Calculated properties

crystal, case, functional, remark, overall reaction energy per removed atom [eV]
AlF₃ in the amorphous phase, "reaction Al* + 3 F* + 3 Zn(C2H5)2(g) → Al vacancy + Al(C2H5)3(g) + 3 ZnF(C2H5)(g) at a top Al atom (originally bonded to 5 F), 1.39 nm² cell", r2SCAN+rVV10, this method missed its lab check on which materials etch; one site of one small amorphous model, 6.70